DFT results

o-HfO<sub>2</sub> [Pca2<sub>1</sub>, no. 29], complex of C substituting for O and Y substituting for Hf, charge -1, at a 4-fold site of O, C1 symmetry, local vibrational mode: the only one, an asymmetric Hf-C-Hf stretch; HSE06 at r2SCAN's lattice (remark: its lab check passed, but had no case like this); harmonic vibrational wavenumber: 866 1/cm